Computed values

When Ta5V5Ga6 (space group Pm) is calculated with DFT-r2SCAN, the average volume per atom is 15 Å^3/atom.

We ran r2SCAN+U on Ca2MnWO6 (space group R3) and found that its average volume per atom is 12 Å^3/atom.

When Sr2PuCl8 (space group C2/m) is calculated with r2SCAN+rVV10, the average volume per atom is 29 Å^3/atom.

We ran DFT-r2SCAN on ScWB2 (space group P2/c) and found that its average volume per atom is 11 Å^3/atom.